{"compound": "Ca3Pd4Si2", "space_group": "C2/m", "method": "r²SCAN", "R at λ = 450 nm [%]": 47, "R at λ = 550 nm [%]": 54, "R at λ = 633 nm [%]": 65, "R at λ = 650 nm [%]": 66}